Q: What does SevenNet-l3i5 (machine-learned potential) give for Fe2PtPd [Pmmm]?
A: The volume per atom is 14 A^3/atom.

Task: estimate the DFT (PBEsol) result for a (100)-oriented surface of orthorhombic Ag$_3$Sb [Pmmn] (film 12.0 angstroms in thickness).
Answer: surface energy γ 0.7 J/m^2

Q: What does DFT (PBE) give for a (11$\bar{2}$0)-oriented surface of rhombohedral InGaPSb [R3m] (film 8.6 angstroms in thickness)?
A: The calculated VBM–CBM gap is 0.9 eV.

Q: What does DFT (PBE) give for a (010)-oriented surface of orthorhombic Al$_2$O$_3$ [Pnnm] (film 19.4 angstroms in thickness)?
A: The surface energy γ is 1.6 J/m^2.
When Al2O3 (phase not stated) is measured, the mean surface energy is 0.905 J/m² (face).

Task: estimate the DFT (PBE) result for a (110)-oriented surface of tetragonal WMoSi$_4$ [P4/mmm] (film 4.6 angstroms in thickness).
Answer: DOS within ~0.2 eV of E$_F$ 0.713 states/eV per atom

Q: What does DFT (PBE) give for a neutral O vacancy (VO) (site 6 of 6) in trigonal CdZn$_5$O$_6$ [P3m1] (supercell size: 36 atoms, reference: pure elements)?
A: The ΔE$_f$ is 3.8 eV.

Task: estimate the DFT (PBEsol) result for Hg substituting for In (site 4 of 5) in In5AlN6 [Cm] (1 in 15).
Answer: unit cell dimension a 12.78 Å, unit-cell edge length b 3.442 Å, length of lattice vector c 8.249 Å, ⟨d⟩ from the doped site to its 4 NNs 2.283 Å and volume change per atom 0.450 %

Q: What does Stillinger-Weber (force field) give for orthorhombic HgZn$_2$S$_2$Se [Imm2]?
A: The bulk modulus is 71 GPa.

Task: estimate the PBE0@PBE result for a sheet of monoclinic MoWTe$_4$ [C2/m] (number of layers: 4).
Answer: calculated smallest direct gap 2.008 eV

Q: What does DFT (PBEsol) give for a (010)-oriented surface of orthorhombic Sc$_2$GaN$_3$ [Immm] (film 4.5 angstroms in thickness)?
A: The VBM depth below vacuum is 4.0 eV.

Task: estimate the DFT (PBEsol) result for AgCuAl2 [Pmmm].
Answer: unit cell dimension a 2.786 Å, unit-cell edge length b 3.011 Å and length of lattice vector c 6.962 Å

Q: What does r2SCAN meta-GGA give for rhombohedral Y$_3$ScO$_6$ [R3]?
A: The calculated largest gap near E$_F$ is 5.151 eV and the calculated energy gap between occupied and unoccupied states is 5.151 eV.

Q: What does DFT (PBEsol) give for a (111)-oriented surface of antifluorite Rb$_2$Se [Fm$\bar{3}$m] (film 4.6 angstroms in thickness)?
A: The calculated smallest direct gap is 1.971 eV.

Q: What does DFT (PBEsol) give for Cl substituting for Se in Mg2SSe [P-4m2] (1 in 8)?
A: The unit cell dimension a is 4.100 Å, the length of lattice vector c is 5.820 Å, the ⟨d⟩ from the doped site to its 4 NNs is 2.639 Å and the volume change per atom is 0.692 %.

Q: What does r2SCAN meta-GGA give for trigonal SrAlGeH [P3m1]?
A: The volume per atom is 19 A^3/atom.

Task: estimate the r2SCAN+SOC result for a (010) film of WRuO$_4$ (~14 Å slab cut parallel to the {110} planes of the tetragonal parent structure).
Answer: electron work function 5.4 eV

Task: estimate the r2SCAN+rVV10 result for a neutral Y vacancy (site 2 of 2) in Sc4Y3N7 [C2/m] (42-atom cell) (remark: doubtful: the moment doesn't fit the electron count, so bands are partly filled on this k-mesh).
Answer: total magnetic moment per cell 1.556 Bohr magnetons and max. atomic spin moment m$_s$ 0.214 Bohr magnetons

Task: estimate the DFT-LDA result for a sheet of rhombohedral SnBiSbS$_4$ [R3m] (number of layers: 2).
Answer: cleavage energy E$_{cl}$ 0.3 J/m^2

Q: What does DFT-LDA give for a (100)-oriented surface of tetragonal CaBGeP [P4/nmm] (film 6.0 angstroms in thickness) (remark: doubtful)?
A: The DOS within ~0.2 eV of E$_F$ is 0.550 states/eV per atom.

Task: estimate the TPSS result for orthorhombic MgSiN2 [Pna21] (remark: doubtful: it includes the strain energy of another functional's geometry).
Answer: formation energy per atom -1.3 eV per atom

Q: What does SCAN give for a sheet of rhombohedral B$_2$O$_3$ [R$\bar{3}$c] (number of layers: 1)?
A: The VBM depth below vacuum is 7.5 eV.

Task: estimate the HSE06 hybrid DFT result for Ge on the B site (GeB) in orthorhombic Li$_3$BS$_3$ [Pnma] (1 of 4 replaced).
Answer: calculated largest gap near E$_F$ 1.579 eV, calculated energy gap between occupied and unoccupied states 1.536 eV, total magnetic moment per cell 1 Bohr magnetons and max. atomic spin moment m$_s$ 0.278 Bohr magnetons

Task: estimate the DFT (PBEsol) result for Pb substituting for As in Ba3LaAs2 [C2/m] (1 in 10).
Answer: substitution energy 1.3 eV

Q: What does WC give for a (001)-oriented surface of orthorhombic CrB (film 8.7 angstroms in thickness)?
A: The DOS within ~0.2 eV of E$_F$ is 0.748 states/eV per atom, the spin polarisation in the vicinity of the Fermi level is 13.99 % and the max. atomic spin moment m$_s$ is 1.211 Bohr magnetons.

Q: What does DFT (PBEsol) give for a (001)-oriented surface of tetragonal Ti$_2$NbN$_3$ [I4/mmm] (film 12.8 angstroms in thickness)?
A: The surface energy γ is 1.6 J/m^2.

Q: What does r2SCAN meta-GGA give for the (100) surface of ε-Ag3Sn [Pmmn] (4.8 Å film)?
A: The mean NN distance is 2.943 Å, the film thickness t from the outermost nuclear positions is 2.601 Å and the smallest interatomic separation is 2.936 Å.

Q: What does r2SCAN meta-GGA give for a (110)-oriented surface of cubic Cs$_2$MoTlF$_6$ [Fm$\bar{3}$m] (film 10.1 angstroms in thickness)?
A: The VBM depth below vacuum is 3.5 eV.

Task: estimate the DFT (PBEsol) result for Sn3Ge3Se3Te2S [Amm2] (remark: doubtful: the cell and its end members may not have kept one structure).
Answer: ΔH$_{mix}$ relative to SnGeSeTe (Amm2) and SnGeSeS (Amm2) 11.57 meV per atom

Task: estimate the DFT (PBEsol) result for a (111)-oriented surface of Cu3Au-type Ni$_3$Mn (film 8.1 angstroms in thickness).
Answer: magnetic moment 1.3 μB per atom

Task: estimate the DFT (PBEsol) result for Mg on the In site (MgIn) (site 1 of 4) in monoclinic In$_4$AlAsSb$_4$ [Cm] (1 of 12 replaced).
Answer: substitution energy 0.1 eV

Task: estimate the PW91 result for a (110)-oriented surface of cubic In [Im$\bar{3}$m] (film 13.1 angstroms in thickness).
Answer: electron work function 3.9 eV
As measured, In (phase not stated) has a work function of 4.12 eV (polycrystal or average over low-index faces).

Task: estimate the DFT (PBEsol) result for a (110)-oriented surface of half-Heusler TiNiSi (film 9.8 angstroms in thickness).
Answer: electron affinity χ 4.2 eV